Simulation summary

At the PET-MAD-S 1.6 (machine-learned potential) level, β-Ge3N4 [P63/m] (-2% uniaxial strain along [0001]) shows a ΔE vs. the undeformed cell of 6.303 meV atom⁻¹ and a stress along the uniaxial loading direction (positive for tension) of -8.162 GPa.